First-principles data

PdNb (#123), (110) surface, 9.8 Å film; TASK; calculated bandgap: 0.00 eV
Al4In2P5As (#156), As_{P}⁰ defect (site 4 of 5), 48-atom cell, from the pure elements; GGA-PBEsol; energy of formation: 0.18 eV
NbTaHf (#156), vanadium substitutional on niobium, 1 in 9; MS1 (remark: doubtful: it includes the strain energy of another functional's geometry); substitution energy: 0.28 eV
TiZrHfSe6 (#149); r²SCAN (remark: doubtful: it includes the strain energy of another functional's geometry); E_mix (ref. Hf2TiSe6 and Zr2TiSe6, both P-31m): 0.260 meV/atom
Sc2PBi (#194), Sb_{Bi} defect, 1 in 8; GGA-PBEsol; average DOS within approximately ±0.4 eV of the Fermi level: 0.600 states/eV per atom
InNiRhZr (#216), Ga_{In} defect, 1 in 8; r2SCAN+rVV10; average DOS within approximately ±0.4 eV of the Fermi level: 0.743 states/eV per atom
CsCl-type PdMn; r²SCAN; average DOS within approximately ±0.4 eV of the Fermi level: 0.474 states/eV per atom; maximum site-projected spin moment: 4.281 μ_B [experiment: PdMn (P4/mmm): ordered moment 4.4 μB (for Mn, neutron diffraction)]
Sn2SrRb2Se4 (#12), (010) surface, 8.4 Å film; HSE; electron affinity (EA): 2.49 eV
Al2IrRu3Ta2 (#99); HISS; average DOS within approximately ±0.2 eV of the Fermi level: 0.329 states/eV per atom
Sn2InPd8 (#71), (001) surface, 12.1 Å film; GGA-PBEsol; calculated bandgap: 0.00 eV
Mg3Pt4Zn (C2/m), Hg substituting for Zn, 1 in 4; SCAN+rVV10 (remark: doubtful: it includes the strain energy of another functional's geometry); substitution energy: 1.48 eV
RhRu4Ti5 (#123); optB88-vdW (remark: doubtful: it includes the strain energy of another functional's geometry); ΔEf: -0.78 eV per atom